{"formula": "trigonal MnPd2O6", "sg": "No. 162", "case": "freestanding sheet, 1L", "xc": "r2SCAN+rVV10", "electron affinity [eV]": 6.4}
{"formula": "Ga6Se5S", "sg": "Cm", "case": "sheet, 2 layers", "xc": "r2SCAN+D3(BJ)", "remark": "doubtful", "electron affinity [eV]": 3.7}
{"formula": "monoclinic Ba2MgAl2As4", "sg": "No. 12", "case": "(010) slab, film 4.0 angstroms in thickness", "xc": "HSE06", "electron affinity [eV]": 2.1}
{"formula": "tetragonal Al2GeTe", "sg": "No. 122", "case": "(110) slab, film 10.5 angstroms in thickness", "xc": "PBEsol+D3", "electron affinity [eV]": 4.4}
{"formula": "trigonal AlSiO3", "sg": "No. 162", "case": "(10-10) slab, film 4.1 angstroms in thickness", "xc": "PBEsol", "electron affinity [eV]": 2.7}
{"formula": "trigonal B3P2As", "sg": "No. 156", "case": "(11-20) slab, film 9.8 angstroms in thickness", "xc": "SCAN", "electron affinity [eV]": 4.9}
{"formula": "monoclinic In5As2Sb3", "sg": "No. 8", "case": "(010) slab, film 9.0 angstroms in thickness", "xc": "HSE12", "electron affinity [eV]": 3.6}
{"formula": "alpha-RuP4", "case": "(010) slab, film 11.6 angstroms in thickness", "xc": "PBEsol", "electron affinity [eV]": 5.0}
{"formula": "tetragonal Y2VAsO8", "sg": "No. 119", "case": "(100) slab, film 3.5 angstroms in thickness", "xc": "rSCAN", "electron affinity [eV]": 3.5}
{"formula": "Ni2Ge3O8", "sg": "C2/m", "case": "(100) surface, 9.4 Å film", "xc": "PBEsol", "electron affinity [eV]": 4.9}
{"formula": "Rh2O3(II)-type Ga2O3", "case": "(010) slab, film 5.0 angstroms in thickness", "xc": "HSE06", "electron affinity [eV]": 4.6, "experimental value": "Ga2O3 (C2/m): electron affinity = 4 eV (approximate)"}
{"formula": "orthorhombic Mg2ZnO3", "sg": "No. 65", "case": "(010) slab, film 12.7 angstroms in thickness", "xc": "PBEsol", "electron affinity [eV]": 2.9}